{"compound": "ZnBa2Se2F2", "space_group": "P-4m2, no. 115", "method": "r2SCAN", "formation energy [eV/atom]": -2.70}
{"compound": "Ga2InNi", "space_group": "Cmcm, no. 63", "method": "r2SCAN", "formation energy [eV/atom]": -0.17}
{"compound": "PbRu4Sc5", "space_group": "P4/mmm, no. 123", "method": "r2SCAN", "formation energy [eV/atom]": -0.58}
{"compound": "LaAg5Ga2", "space_group": "Immm", "method": "r2SCAN", "formation energy [eV/atom]": -0.21}
{"compound": "Ga2Ir2MnTi2Mg", "space_group": "P-4m2, no. 115", "method": "r2SCAN", "formation energy [eV/atom]": -0.62}
{"compound": "Au7Pd4", "space_group": "P-1, no. 2", "method": "r2SCAN", "formation energy [eV/atom]": -0.11}
{"compound": "RbBiCu2F8", "space_group": "I422", "method": "r²SCAN+U", "formation energy [eV/atom]": -2.32}
{"compound": "ZnCuNi6", "space_group": "P-6m2, no. 187", "method": "r2SCAN", "formation energy [eV/atom]": -0.01}
{"compound": "AlHoF6", "space_group": "Fm-3m, no. 225", "method": "r2SCAN", "formation energy [eV/atom]": -4.16}
{"compound": "AlAuBaGe2", "space_group": "I4mm, no. 107", "method": "r2SCAN", "formation energy [eV/atom]": -0.51}
{"compound": "C11H11ClN2O6S", "space_group": "P-1, no. 2", "method": "r²SCAN+rVV10", "formation energy [eV/atom]": -0.17}
{"compound": "PtTe4Cl", "space_group": "C2/m", "method": "r²SCAN+rVV10", "formation energy [eV/atom]": -0.32}
{"compound": "NiCaSrBa2", "space_group": "P4/mmm, no. 123", "method": "r2SCAN", "formation energy [eV/atom]": 0.04}
{"compound": "AgBSe2", "space_group": "C2/m, no. 12", "method": "r²SCAN+rVV10", "formation energy [eV/atom]": -0.05}
{"compound": "Sc3PtLi3O8", "space_group": "R-3m, no. 166", "method": "r2SCAN", "formation energy [eV/atom]": -2.69}
{"compound": "Fe6LaSi6", "space_group": "P6/mmm, no. 191", "method": "r2SCAN", "formation energy [eV/atom]": -0.24}
{"compound": "ZrCo3Ga2", "space_group": "P-3m1", "method": "r2SCAN", "formation energy [eV/atom]": -0.32}
{"compound": "Zn4Cu2Sr", "space_group": "I4/mmm, no. 139", "method": "r2SCAN", "formation energy [eV/atom]": -0.11}
{"compound": "AuNi2Mo", "space_group": "P4/mmm, no. 123", "method": "r2SCAN", "formation energy [eV/atom]": 0.06}
{"compound": "Ag2ZrTi2S6", "space_group": "P-31m", "method": "r2SCAN", "formation energy [eV/atom]": -1.25}
{"compound": "Ac2N2Te", "space_group": "C2/c, no. 15", "method": "r2SCAN", "formation energy [eV/atom]": -1.44}
{"compound": "Ag4Pd4Mg", "space_group": "I4/mmm, no. 139", "method": "r2SCAN", "formation energy [eV/atom]": -0.19}
{"compound": "C10H10ClFN2OS", "space_group": "P-1, no. 2", "method": "r²SCAN+rVV10", "formation energy [eV/atom]": -0.24}
{"compound": "Co3MnHf2", "space_group": "P63/mmc, no. 194", "method": "r2SCAN", "formation energy [eV/atom]": -0.26}